According to HSE06 on r²SCAN geometries, cubic BN (F-43m) doped with Ge on 3.12% of the B sites (2.7×10²¹ cm⁻³) (periodically doped with neutral impurities, r2SCAN cell parameters from before doping, excluding SOC) (remark: not checked against measurements) has a dopant-induced VB edge shift (host-core reference) of -0.080 eV, an unfolded spectral weight of the valence band maximum of 98 %, a fraction of the valence band edge state on germanium of 0.9 %, a conduction-band shift ΔEc relative to the undoped crystal, aligned at the host cores of -0.331 eV, a band-unfolding weight of the CBM state of 98 % and a percentage contribution of germanium to the conduction band minimum (CBM) of 9.7 %.
At the rev-vdW-DF2 level, N(CH3)2 adsorbed on the Si-terminated Mo3Si(110) surface precovered with 11.8 Si atoms/nm² (1.35 nm² of surface per periodic cell) (remark: the surface itself rearranges) shows a shortest N–Si bond length between adsorbate and surface of 1.72 angstrom, a d(C–H) in the adsorbate of 1.10 angstrom and a d(C–N) in the adsorbate of 1.46 angstrom.
At the r²SCAN ΔSCF on r²SCAN+rVV10 geometries level, a Si atom (in C2H6ClSi; bonded to 2 C and Cl, and to O of the surface) of reacted SiMe2Cl2 (split into C2H6ClSi (on Hf and O) and Cl (on Hf)) on bare, unpassivated (-111) surface of the monoclinic polymorph of HfO2 (0.76 nm⁻² coverage) (remark: its lab check passed, but had no case like this; other products may be lower) shows a binding energy Eb of the silicon 2p3/2 level with respect to the vacuum level of the surface without adsorbates (calibrated to one measured line) of 107.22 eV.
At the RPBE level, diffusion of Zr along the Σ11 (113)[1-10] symmetric tilt GB in fcc Rh (remark: the same calculation in r2SCAN missed its lab check) shows a [1-10] diffusion activation energy, migration plus any defect formation of 2.25 eV, a [33-2] diffusion activation energy, migration plus any defect formation of 2.94 eV, an activation energy difference relative to bulk diffusion, along the easiest direction of -0.98 eV and an activation energy in the easiest direction minus the bulk value, plus the segregation energy of -1.24 eV.
According to HISS + transition-state theory with a kT/h prefactor, an O vacancy near the interface of orthorhombic HfO2(100) on amorphous SiO2 (5.0 Å into the amorphous SiO2 from interface 1, total charge +1, reaction: Si-H-Si → Si-Si + H on a nearby anion) (remark: one path at one site in one model; the end differs between HSE06 and r2SCAN; not checked against measurements) has a common logarithm of the zero-point-corrected back-reaction rate in s⁻¹ at 125 °C of 7.0 and a common logarithm of the zero-point-corrected back-reaction rate in s⁻¹ at 400 °C of 9.7.
According to ωB97M-V//ωB97X-D3(BJ), the gas-phase protolysis RuF5 + HI → RuF4I + HF (remark: this method missed its lab check on activation energies) has an activation enthalpy ΔH‡ at 298 K (quartet pathway, relative to isolated reactants) of -51.2 kJ/mol.
At the HSE06 on r²SCAN+rVV10 geometries level, Si-substituted Hf0.25Zr0.75O2 (monoclinic, P21/c) with a Si cation fraction of 6.25% (stress-free, Zr23Hf7Si2O64 SQS supercell, one configuration) (remark: not checked against measurements; a more distorted form of the stress-free polar phase is lower) shows a HOMO energy relative to the polar Pca2_1 phase, anion-aligned of -0.01 eV and a conduction band minimum relative to that of the polar Pca21 phase (aligned at the anions) of -0.11 eV.
According to LAK on r²SCAN geometries, an O atom (bonded to 2 In and 2 Zn; 3.86 Å from the defect) at interstitial H (charge -1; as a hydroxyl; nearest metals Zn at 2.2 Å, Zn at 2.4 Å, Zn at 2.5 Å, In at 2.7 Å and In at 2.7 Å) in amorphous In-Zn-O with In:Zn = 1:2 (remark: such values missed their lab check; a learned potential made the glass; metals trap two of the electrons, and in HSE06 such forms are almost never as stable as charge +1; includes a lasting rearrangement of the glass) has an electric quadrupole coupling constant C_Q of the O-17 nucleus of 1.76 MHz.
At the r²SCAN level, an In atom (bonded to 5 O; 3.37 Å from the defect) at an O vacancy holding two H (charge 0; as two H on metals; the missing O was bonded to 2 In and 2 Ga; nearest metals Ga at 2.2 Å, In at 2.3 Å, In at 2.4 Å, Ga at 2.5 Å and In at 3.4 Å) in amorphous In-Ga-Zn oxide (In:Ga:Zn = 2:3:1) (remark: such values missed their lab check, which had only other elements; a learned potential made the glass) shows a QCC C_Q for In-115 of 236 MHz and an asymmetry parameter of the nuclear quadrupole interaction of 0.61.
According to PBEsol, the band of the rock of CH2 bonded to two C (the higher in wavenumber of 2 such; one mode per cell) at the reacting site after the step Ru(chd)(CO)3 → Ru(chd)(CO)2* + CO (chd = 1,3-cyclohexadiene) on α-cristobalite SiO2(101) slab bearing 4.9 single silanols (≡Si-OH) per square nanometer of surface (cell covering 1.6 square nanometres) (remark: such values missed their lab check in r2SCAN+rVV10; the product may have lower forms) has a harmonic vibrational wavenumber ν̃ of 997 cm^-1.
According to LC-ωPBE-D3(BJ)/SMD//B3LYP-D4, aqueous-phase scission of the aluminum–nitrogen bond in Al(OH)2(H2O)-NH2 (a molecular model for AlN) by H3PO4 (1 M etchant, 3 extra explicit solvent waters, competing path to the lowest found, bond from metal to incoming group forms first) (remark: this method missed its lab check; the metal has fewer neighbors than in many solids, so may react far more easily than its film; the metal may hold too few waters; ωB97M-V's barriers on metals are below measured ones) has a Δ‡G at 25 °C (greatest increase from the reactants or any preceding local minimum) of 44.7 kJ/mol.
According to DD-PBE0 on HSE06 geometries, strontium on the gallium site in gallium nitride (charge 0, spin 1/2, about Cs symmetry, nucleus: Ga with 4 N at 1.93 to 1.95 Å, 4.61 Å from the atom with the most spin, mean of 2 alike) has a ⁶⁹Ga quadrupole coupling constant of -5.02 MHz and a Voronoi atomic spin population ρ of 0.004 electrons.
At the LAK on r²SCAN geometries level, an H atom (neighbours Ga at 1.66 Å (which has 4 O), Ga at 1.87 Å (4 O); nearest O at 2.24 and 2.35 Å) at interstitial H (charge -1; as H on metal; nearest metals Ga at 1.7 Å, Ga at 1.9 Å, Ga at 2.7 Å, Ga at 3.3 Å and Ga at 3.4 Å) in amorphous Ga-Zn-O with Ga:Zn = 5:1 (remark: such values missed their lab check, which had only other elements; a learned potential made the glass; usually not the lowest form at this charge) shows a ²H quadrupole coupling constant C_Q of 0.051 MHz and an asymmetry parameter of the nuclear quadrupole interaction of 0.62.
According to HSE06, a C vacancy near the nitrided SiO2/4H-SiC interfaces on both polar faces (1.3 Å into the 4H-SiC from interface 1, the Si face, (0001), of 4H-SiC against nitrided SiO2, at a site bonded to 4 Si) (remark: one site in one model; the defect moves or rebonds away from this site; this method missed its lab check) has a fixed-geometry +2 → +1 level above the valence-band edge of 4H-SiC of 2.28 eV, a lattice relaxation energy following the vertical +2 → +1 transition of 0.67 eV, a fixed-geometry +1 → +2 level above the valence-band edge of 4H-SiC of 0.68 eV, a lattice relaxation energy following the vertical +1 → +2 transition of 0.93 eV and a configuration-coordinate difference ΔQ between the +2 and +1 charge states of 2.3 amu^½ Å.
According to r²SCAN on r²SCAN+rVV10 geometries, a freestanding (-111)-oriented monoclinic ZrO2 (P21/c) thin film with a thickness of 6 cation layers (bare surfaces, 1 Ta-for-Zr and 1 N-for-O substitutions per 44 Å² cell, dopants in the second cation layer) (remark: the same calculation in r2SCAN+rVV10 missed its lab check) has a segregation energy from the film center, negative if favorable of -0.200 eV per Ta.
According to PBEsol ΔSCF on r²SCAN+rVV10 geometries, a C atom (in C2H5O; bonded to 2 H, O and C) of reacted EtOH (split into C2H5O (on Ta) and H (on Ta)) on bare θ-TaN(0001), ending in Ta (1.12 nm⁻² coverage) (remark: not checked against measurements; the surface is metastable, as it has a lower form; other products may be lower) has a core-level C 1s binding-energy shift (relative to C bonded to 2 H, O and C in gaseous EtOH, after adding the adsorbate-free surface's work function) of -0.75 eV.